Computed values

Ba2HfSnO6 [I4/mmm, no. 139] / DFT-HSE06 / enthalpy of formation -2.87 eV per atom